Crystal & Space group & Functional & Volume per atom [A^3/atom] \\
\hline
tetragonal Cr$_2$FeRuN & P4/mmm, tetragonal & PBEsol & 10.4 \\